DFT results

monoclinic HfO2 (P21/c), C incorporated on the O sublattice, O site type: 3 × Hf at mean 2.08 Å, spin polarization 1 μB at q = +1 and 0 μB at q = 0, metastable minimum used for q = 0 | r²SCAN (remark: it has rearranged away from the named sites; one charge is never the lowest (negative U); this method missed its lab check) | (+1/0) defect level above the top of the valence band 2.64 eV | (+1/0) defect level below the bottom of the conduction band 1.95 eV
gaseous Co(acac)2⁻, triplet, anion of: bis(acetylacetonato)cobalt | B2GP-PLYP-D3(BJ)//ωB97X-D3(BJ) (remark: the singlet is spin-contaminated, so the true gap may differ much; a ground state's spin is unsure; spin-contaminated; an electronic state is unsure) | electronic energy of the singlet state with respect to the triplet state -1.13 eV
polar Pca2₁ HfO2 containing Be on 3.12% of cation sites together with compensating O-site vacancies on 1.56% of O sites, film orientation (001), biaxial strain 0%, alloy model: one Hf31BeO63 SQS, domain state: single, tensor axes: 1 = long axis, 3 = P direction from the fluorite reference | r²SCAN+rVV10 | clamped-ion piezoelectric coefficient e33 0.59 C m⁻² | internal-strain contribution to the piezoelectric constant e33 -2.23 C m⁻² | frozen-ion elastic constant C33 450 GPa
gaseous SiBr2I2, 10 Pa in N2 diluent (100 Pa) | unimolecular rate theory on ωB97M-V//PBE0-D3(BJ) (remark: this method missed its lab check on main-group rates) | log10 of the upper limit to the total single-step unimolecular decomposition rate in s⁻¹ at 100 °C -21.7 | log10 of the upper limit to the total single-step unimolecular decomposition rate in s⁻¹ at 200 °C -14.2 | log10 of the upper limit to the total single-step unimolecular decomposition rate in s⁻¹ at 300 °C -9.4 | log10 of the upper limit to the total single-step unimolecular decomposition rate in s⁻¹ at 400 °C -6.1 | lower bound on decomposition temperature T_dec, defined by a total one-step unimolecular rate of 0.01 s⁻¹ 600 °C
scission of Al(C2H5)I* into Al(C2H5)* and I* on γ-TiAl(110) terminated by Al | rev-vdW-DF2 (remark: this method puts whole depositions too far uphill) | energy change of the surface reaction, each species adsorbed on its own 0.03 eV
gas-phase dissociative electron attachment e⁻ + SiMe2Cl → SiMe2⁻ + Cl | PBE0-D3(BJ)//ωB97X-D3(BJ) (remark: not checked against measurements) | thermodynamic energy threshold E_thr at 0 K 3.42 eV
non-crystalline InGaZnO4 formed by cooling at 3 kelvin per picosecond, O atom (bonded to 2 In and 1 Ga; 2.82 Å from the defect) at an O vacancy holding one H (charge -1; as H on metal; the missing O was bonded to 1 Ga and 2 Zn; nearest metals Ga at 1.8 Å, Zn at 2.0 Å, Zn at 2.7 Å, Ga at 3.0 Å and Ga at 3.3 Å) | HSE06 on r²SCAN geometries (remark: such values missed their lab check; a learned potential made the glass; metals trap two of the electrons, and in HSE06 such forms are almost never as stable as charge +1; includes a lasting rearrangement of the glass) | ¹⁷O quadrupole coupling C_Q (eQV_zz/h) 5.79 MHz
clean Mo(110) surface, surface Mo atom (bonded to H and 10 Mo, and to 2 C of the adsorbate; 0.1 Å above the adsorbate-free surface's top heavy atom) beside the adsorbed product of the step Et* → CH2=CH2* + H* (earlier: Et is adsorbed alone), adsorbate coverage of 0.89 per nm² | RPBE ΔSCF on r²SCAN+rVV10 geometries (remark: the product may have lower forms) | Mo 3d5/2 core-level binding energy relative to EF (calibrated against one experimental peak) 227.86 eV | Mo 3d5/2 relative binding energy (substrate line set to zero) -0.03 eV
bare W(110), butylamine adsorbed, 1.13 nm² cell, gas at 10 Pa | transition-state theory on optB88-vdW//r²SCAN+rVV10 (remark: not checked against measurements) | log10 of the equilibrium fractional coverage by the intact molecule at 250 °C, ignoring reactions 0.0
antipolar orthorhombic Hf0.5Zr0.5O2 (space group Pbca) with substitutional tungsten at 6.25% of cation sites and charge-compensating vacancies at 3.12% of cation sites, fully relaxed Zr15Hf14W2O64 supercell, one special quasi-random structure | PBEsol (remark: not checked against measurements) | min(apc, bpc, cpc) 5.001 Å | intermediate edge length of the pseudocubic cell 5.045 Å | long-axis lattice parameter of the pseudocubic cell 5.224 Å
shandite-type Rh3Tl2S2, r2SCAN-optimized geometry | LAK | average Fermi velocity 3.64 ×10⁵ m/s
beta-Si3N4 (P63/m), B on Si's site next to P on Si's site, charge 0, C1 symmetry, local vibrational mode: the 3rd highest of 6, mostly of atoms other than the defect's P and B, in a phonon gap | r²SCAN (remark: its lab check passed, but had no case like this) | harmonic wavenumber 815 cm⁻¹